Computed values

* (001)-oriented silicon (2×1 surface, bare apart from the active site), band of the Ge-Si stretch of SiH bonded to Ge and two Si (mixed with the motion of the slab's own bonds; one mode per cell) at the reacting site after the step SiH2* → SiH* + H* (bridging neighbouring atoms of two dimers in one row (Si and Ge)), 2.4 nm² cell: rev-vdW-DF2 (remark: the product may have lower forms; less sure, as it couples to atoms that were held) harmonic vibrational frequency 293 cm-1
* OH-terminated α-cristobalite SiO₂(101) with 4.9 single Si-OH groups per nm², band of the O-H stretch of hydrogen-bonded OH bonded to Si (the higher in wavenumber of 2 such; one mode per cell) at the reacting site after the step O-H* + SiMe2(NMe2)2 → O-SiMe(NMe2)2* + CH4, 1.6 nm² cell: r2SCAN+rVV10 (remark: such values missed their lab check in r2SCAN+rVV10; the product may have lower forms) harmonic vibrational frequency 3590 cm-1, harmonic wavenumber after deuteration (H → D) 2616 cm-1